formula & space group & system & theory & result \\
\hline
In$_4$NI & P3m1, #156 & - & DFT (LDA) & density of states within about 0.4 eV of the Fermi level 0.352 states/eV per atom \\
GaAlAsP & Pm & -3% uniaxial strain along [010] & PET-MAD-S 1.6 (machine-learned potential) & energy relative to the unstrained cell 7.182 meV/atom; uniaxial stress, positive in tension -3.655 GPa \\